{"compound": "α-plumbic oxide", "space_group": "Pbcn", "system": "In_Pb defect, 1 out of 8", "method": "DFT-PBEsol", "total magnetic moment per cell [μB]": 1.074, "maximum local spin moment [μB]": 0.149}
{"compound": "Ru2CaBa3O9", "space_group": "P-3m1", "method": "hybrid DFT (HSE06)", "total magnetic moment per cell [μB]": 12, "maximum local spin moment [μB]": 1.759}
{"compound": "PbSb2O6-type manganese(II) antimonate", "system": "Mn_i^{×} defect, 27 atoms per supercell", "method": "AM05", "total magnetic moment per cell [μB]": 20, "maximum local spin moment [μB]": 3.906}
{"compound": "GaCrInF6", "space_group": "C2", "system": "H_i^{×} defect, 27 atoms per supercell", "method": "DFT (r2SCAN)", "total magnetic moment per cell [μB]": 11, "maximum local spin moment [μB]": 3.267}
{"compound": "Al5GaN6", "space_group": "Amm2", "system": "V_Al^{×} defect (site 3 of 5), 48 atoms per supercell", "method": "DFT (r2SCAN)", "remark": "doubtful", "total magnetic moment per cell [μB]": 2.926, "maximum local spin moment [μB]": 0.467}
{"compound": "Ba2SrO3", "space_group": "Fddd", "system": "N substituting for O (site 1 of 2), 1 in 12", "method": "DFT (LDA)", "total magnetic moment per cell [μB]": 1.002}
{"compound": "tetragonal silver indium disulfide", "system": "Ta_Ag defect, 1 out of 10", "method": "AM05", "remark": "doubtful: the moment doesn't fit the electron count, so bands are partly filled on this k-mesh", "total magnetic moment per cell [μB]": 1.258, "maximum local spin moment [μB]": 0.562}
{"compound": "K2CuNiF6", "space_group": "I4/mmm", "system": "Pb substituting for Cu, 1 in 4", "method": "DFT (r2SCAN)", "remark": "doubtful", "total magnetic moment per cell [μB]": 9, "maximum local spin moment [μB]": 1.740}
{"compound": "W2Ba3O9", "space_group": "R-3c", "system": "Na_Ba defect, 1 out of 6", "method": "DFT (r2SCAN)", "total magnetic moment per cell [μB]": 1, "maximum local spin moment [μB]": 0.649}
{"compound": "wolframite-type InVO4", "space_group": "P2/c", "system": "P substituting for In, 1 in 4", "method": "MGGAC", "total magnetic moment per cell [μB]": 1.974, "maximum local spin moment [μB]": 1.805}
{"compound": "Sc3Mg5", "space_group": "Cmmm", "system": "Mn_Sc defect (14-fold site), 1 out of 12", "method": "r2SCAN+rVV10", "remark": "doubtful", "total magnetic moment per cell [μB]": 2.595}
{"compound": "MnNaCs2H6", "space_group": "P-3m1", "system": "V_Na^{×} defect, 60 atoms per supercell", "method": "r2SCAN+rVV10", "total magnetic moment per cell [μB]": 13, "maximum local spin moment [μB]": 2.177}
{"compound": "tetragonal strontium hafnium oxide", "space_group": "I4/mcm", "system": "In_Hf defect, 1 out of 6", "method": "r2SCAN+rVV10", "total magnetic moment per cell [μB]": 1, "maximum local spin moment [μB]": 0.198}
{"compound": "AlCoBe4", "space_group": "F-43m", "system": "Pd_Co defect, 1 out of 8", "method": "hybrid DFT (HSE06)", "remark": "doubtful", "total magnetic moment per cell [μB]": 0.250, "maximum local spin moment [μB]": 0.036}
{"compound": "Gd2CaO4", "space_group": "Fd-3m", "system": "V_O^{×} defect, 28 atoms per supercell", "method": "DFT (r2SCAN)", "total magnetic moment per cell [μB]": 56, "maximum local spin moment [μB]": 6.919}
{"compound": "RhNaFr2F6", "space_group": "Fm-3m", "system": "Cd_Na defect, 1 out of 4", "method": "vdW-DF2", "remark": "doubtful", "total magnetic moment per cell [μB]": 0.413, "maximum local spin moment [μB]": 0.098}
{"compound": "Ga6P5Sb", "space_group": "P3m1", "system": "neutral Ga vacancy (site 5 of 6), 48-atom cell", "method": "DFT (LDA)", "remark": "doubtful: the moment doesn't fit the electron count, so bands are partly filled on this k-mesh", "total magnetic moment per cell [μB]": 0.555, "maximum local spin moment [μB]": 0.082}
{"compound": "H4MnO2Br2", "space_group": "C2/m", "system": "V_H^{×} defect, 36 atoms per supercell", "method": "DFT (r2SCAN)", "remark": "not the ground state", "total magnetic moment per cell [μB]": 19, "maximum local spin moment [μB]": 4.533}
{"compound": "GaCoTaLi", "space_group": "F-43m", "system": "Mo_Ta defect, 1 out of 8", "method": "DFT (r2SCAN)", "total magnetic moment per cell [μB]": 1, "maximum local spin moment [μB]": 0.578}
{"compound": "MgAl2O4", "space_group": "Cmcm", "system": "Fe substituting for Mg, 1 in 6", "method": "DFT (r2SCAN)", "total magnetic moment per cell [μB]": 4, "maximum local spin moment [μB]": 3.523}
{"compound": "wadsleyite (Mg2SiO4)", "space_group": "Imma", "system": "Bi substituting for Mg (site 1 of 3), 1 in 8", "method": "r2SCAN+D3(BJ)", "total magnetic moment per cell [μB]": 1, "maximum local spin moment [μB]": 0.182}
{"compound": "Cd5ZnSTe5", "space_group": "P3m1", "system": "In substituting for Cd (site 4 of 5), 1 in 15", "method": "optB88-vdW", "remark": "doubtful: the moment doesn't fit the electron count, so bands are partly filled on this k-mesh", "total magnetic moment per cell [μB]": 0.778, "maximum local spin moment [μB]": 0.231}
{"compound": "Al3Ga4AsSb6", "space_group": "P1", "system": "V_Ga^{×} defect (site 4 of 4), 42 atoms per supercell", "method": "LAK", "remark": "doubtful: the moment doesn't fit the electron count, so bands are partly filled on this k-mesh", "total magnetic moment per cell [μB]": 1.222, "maximum local spin moment [μB]": 0.123}
{"compound": "GaN (gallium mononitride)", "system": "Te_Ga defect, 1 out of 18", "method": "PBEsol+D3(BJ)", "total magnetic moment per cell [μB]": 0.926, "maximum local spin moment [μB]": 0.190}